At the RPBE level, substitutional P on the Ru sublattice at the Σ7 (321)/[-111] STGB in CsCl-type RuAl (one solute per 1.00 nm² of boundary area) (remark: not checked against measurements) shows a lowest segregation energy, referenced to a substitutional site in bulk RuAl (negative values favour segregation) of -1.22 eV.